Simulation summary

Calculations on Mg(BF4)2 (space group C2/m) with DD-r2SCANH yield an excess of the least direct gap over the band gap by DD-r2SCANH of 0.12 eV.